DFT results

Task: estimate the r²SCAN result for crystalline Nb3HfN4 deposited on amorphous ZrO2, interfacial oxygen 7 nm⁻² (remark: a learned potential made the glass; this method failed its lab check).
Answer: gate electrode EWF 4.972 eV

Q: What does r²SCAN give for largely disordered SrZr on amorphous Al2O3 (remark: a learned potential made the glass; this method failed its lab check)?
A: The gate electrode EWF is 3.136 eV.

Task: estimate the r²SCAN result for crystalline Zr3TiC4 deposited on amorphous Al2O3, interfacial oxygen 7 nm⁻² (remark: a learned potential made the glass; this method failed its lab check).
Answer: gate electrode EWF 4.444 eV

Task: estimate the r²SCAN result for W3Cd deposited on amorphous ZrO2 (remark: a learned potential made the glass; this method failed a lab check: effective work function on HfO₂).
Answer: gate electrode EWF 3.938 eV

Task: estimate the r²SCAN result for RuTi deposited on amorphous HfO2 (remark: a learned potential made the glass; this method failed a lab check: effective work function on HfO₂).
Answer: gate electrode EWF 3.850 eV

Q: What does r²SCAN give for Zn3Ni on amorphous ZrO2 (remark: a learned potential made the glass; this method failed a lab check: effective work function on HfO₂)?
A: The gate electrode EWF is 3.886 eV.

Q: What does r²SCAN give for crystalline Ti3TaN4 deposited on amorphous HfSiO4, interfacial oxygen 2 nm⁻² (remark: a learned potential made the glass; this method failed its lab check)?
A: The gate electrode EWF is 4.902 eV.

Task: estimate the r²SCAN result for Pd3Sr on amorphous HfO2 (remark: a learned potential made the glass; this method failed a lab check: effective work function on HfO₂).
Answer: gate electrode EWF 4.060 eV

Task: estimate the r²SCAN result for Mo3Zn on amorphous ZrO2 (remark: a learned potential made the glass; this method failed a lab check: effective work function on HfO₂).
Answer: gate electrode EWF 3.998 eV

Task: estimate the r²SCAN result for crystalline Ti3Ag deposited on amorphous HfSiO4, interfacial oxygen 7 nm⁻² (remark: a learned potential made the glass; this method failed its lab check).
Answer: gate electrode EWF 4.016 eV

Task: estimate the r²SCAN result for crystalline Ti3MoN4 deposited on amorphous Al2O3 (remark: a learned potential made the glass; this method failed its lab check).
Answer: gate electrode EWF 3.516 eV

Q: What does r²SCAN give for crystalline Ag3W deposited on amorphous Al2O3, interfacial oxygen 2 nm⁻² (remark: a learned potential made the glass; this method failed its lab check)?
A: The gate electrode EWF is 4.677 eV.

Q: What does r²SCAN give for crystalline Ta3HfN4 deposited on amorphous ZrO2 (remark: a learned potential made the glass; this method failed its lab check)?
A: The gate electrode EWF is 4.173 eV.

Q: What does r²SCAN give for Ru3Co deposited on amorphous HfO2 (remark: a learned potential made the glass; this method failed a lab check: effective work function on HfO₂)?
A: The gate electrode EWF is 4.455 eV.

Q: What does r²SCAN give for Mo3Ba on amorphous ZrO2 (remark: a learned potential made the glass; this method failed a lab check: effective work function on HfO₂)?
A: The gate electrode EWF is 3.611 eV.

Task: estimate the r²SCAN result for crystalline HfNbN2 deposited on amorphous HfSiO4 (remark: a learned potential made the glass; this method failed its lab check).
Answer: gate electrode EWF 5.234 eV